First-principles data

B1 PbS, (001) slab, 11.8 Å film | TPSS (remark: doubtful: it includes the strain energy of another functional's geometry) | surface energy σ: 0.15 J m-2
AlB3P4 in P-43m | GW (G0W0 from PBE) | calculated band gap Eg: 1.55 eV